Simulation summary

the gas-phase addition MoO2I2 + NH3 → Mo(NH2O)(OH)I2 / ωB97X-D3(BJ) / reaction entropy at 298 K and 1 bar -130.6 J/(mol K) / zero-point contribution to the reaction enthalpy 12.0 kJ/mol
homogeneous gas reaction RuOF4 + SiH2 → RuO(SiH2F)F3 (bond insertion) / ωB97X-D3(BJ) (remark: a species has a lower, rearranged form) / reaction entropy at 298 K and 1 bar -137.4 J/(mol K) / zero-point contribution to the reaction enthalpy 15.8 kJ/mol
gas-phase abstraction Ni(acac)2 + CH3 → Ni(CH3C(O)CHC(CH2)O)(acac) + CH4, acac: acetylacetonate / ωB97X-D3(BJ) (remark: a ground state's spin is unsure) / reaction entropy at 298 K and 1 bar -9.4 J/(mol K) / zero-point contribution to the reaction enthalpy 4.9 kJ/mol
gas-phase reaction MoCl5 + HOSiH2OSiH2OH → Mo(OSiH2OSiH2OH)Cl4 + HCl, second reactant: a molecular model of a pair of neighbouring silanols; surface modeled: silica / ωB97X-D3(BJ) (remark: the new group bends back onto the metal, which a surface may not allow) / reaction entropy at 298 K and 1 bar -66.2 J/(mol K) / zero-point contribution to the reaction enthalpy -6.3 kJ/mol
vapor-phase conversion of InCl3 and AlH(CH3)2 into InHCl2 and Al(CH3)2Cl by exchange of ligands / ωB97X-D3(BJ) / reaction entropy at 298 K and 1 bar 8.0 J/(mol K) / zero-point contribution to the reaction enthalpy 1.2 kJ/mol
abstraction WBr5(g) + CH3(g) → WBr4(g) + CH3Br(g) / ωB97X-D3(BJ) / reaction entropy at 298 K and 1 bar 1.3 J/(mol K) / zero-point contribution to the reaction enthalpy 17.3 kJ/mol
protonolysis reaction Al(C2H5)3(g) + HCl(g) → Al(C2H5)2Cl(g) + C2H6(g) / ωB97X-D3(BJ) / reaction entropy at 298 K and 1 bar 3.8 J/(mol K) / zero-point contribution to the reaction enthalpy 14.7 kJ/mol
gas-phase ligand exchange Pt(MeCp)(CH3)3 + SiH3N(CH3)2 → Pt(N(CH3)2)(MeCp)(CH3)2 + SiH3CH3 / ωB97X-D3(BJ) / reaction entropy at 298 K and 1 bar -46.3 J/(mol K) / zero-point contribution to the reaction enthalpy -0.3 kJ/mol
protonolysis reaction HfCl4(g) + H2O2(g) → Hf(OOH)Cl3(g) + HCl(g) / ωB97X-D3(BJ) / reaction entropy at 298 K and 1 bar -2.1 J/(mol K) / zero-point contribution to the reaction enthalpy -9.0 kJ/mol
gas-phase ligand exchange Ir(acac)(CO)2 + SiH(CH3)3 → IrH(CO)2 + Si(CH3)3(OC(CH3)(CHC(CH3)(O))), acac: acetylacetonate / ωB97X-D3(BJ) / reaction entropy at 298 K and 1 bar 47.9 J/(mol K) / zero-point contribution to the reaction enthalpy -6.1 kJ/mol
gas-phase reaction CH3CH2OH + Si(OH)(OSiH3)3 → H2O + Si(OSiH3)3(OCH2CH3), second reactant: a molecular model of a lone silanol; surface modeled: silica / ωB97X-D3(BJ) / reaction entropy at 298 K and 1 bar -36.2 J/(mol K) / zero-point contribution to the reaction enthalpy -3.1 kJ/mol
gas-phase abstraction Ni(EtCp)2 + H → Ni(cyclo[C(CH2CH2)CHCHCHCH])(EtCp) + H2 / ωB97X-D3(BJ) / reaction entropy at 298 K and 1 bar -5.6 J/(mol K) / zero-point contribution to the reaction enthalpy -5.6 kJ/mol
protonolysis reaction ZrF4(g) + CH3OH(g) → Zr(CH3O)F3(g) + HF(g) / ωB97X-D3(BJ) / reaction entropy at 298 K and 1 bar -1.7 J/(mol K) / zero-point contribution to the reaction enthalpy -6.6 kJ/mol
gas-phase reaction C6H5NH2 + cyclo[OSiH2OSiH2OSiH2] → C6H5NHSiH2OSiH2OSiH2OH, second reactant: a molecular model of a siloxane ring of three Si; surface modeled: silica / ωB97X-D3(BJ) / reaction entropy at 298 K and 1 bar -150.2 J/(mol K) / zero-point contribution to the reaction enthalpy 0.8 kJ/mol
gas-phase reaction SiCl(CH3)3 + cyclo[OSiH2OSiH2] → Si(CH3)3(OSiH2OSiH2Cl), second reactant: a molecular model of a siloxane ring of two Si; surface modeled: silica / ωB97X-D3(BJ) / reaction entropy at 298 K and 1 bar -133.0 J/(mol K) / zero-point contribution to the reaction enthalpy 3.9 kJ/mol
gas-phase reaction between Nb(CH3O)5 and atomic H yielding Nb(CH3O)4(HCHO) and H2 by abstraction / ωB97X-D3(BJ) / reaction entropy at 298 K and 1 bar 25.6 J/(mol K) / zero-point contribution to the reaction enthalpy -12.4 kJ/mol